Calculated properties

YNiAu (P21/c)
functional: DFT-LDA
remark: doubtful: it includes the strain energy of another functional's geometry
ΔE<sub>f</sub>: -0.61 eV/atom

Sr<sub>2</sub>IrIn<sub>2</sub> (C2/m)
functional: r2SCAN+SOC
remark: doubtful: it includes the strain energy of another functional's geometry
ΔE<sub>f</sub>: -0.48 eV/atom

Mn<sub>6</sub>Co<sub>5</sub>Pt (Immm)
functional: HSE
remark: doubtful: it includes the strain energy of another functional's geometry
ΔE<sub>f</sub>: -0.11 eV/atom

TiPdNiAu (I-4m2)
functional: r2SCAN+rVV10
ΔE<sub>f</sub>: -0.47 eV/atom